First-principles data

HSE06 predicts that the O_i defect in wurtzite aluminium nitride in P6_3mc, #186 (in the lowest-energy configuration along its migration path) (remark: not checked against measurements) has a trace of the relaxation volume tensor for q = -2, EF at the VBM of 10.9 Å³ and a relaxation volume ΔV_rel of the -2 charge state, Fermi energy at the conduction band edge of -3.1 Å³.
HSE06 predicts that the O_i–O_i center in β-trisilicon tetranitride (energetically preferred configuration in each charge state) (remark: not checked against measurements) has a trace of the relaxation volume tensor for q = -1, EF at the VBM of 11.7 Å³ and a relaxation volume ΔV_rel of the -1 charge state, Fermi energy at the conduction band edge of 9.5 Å³.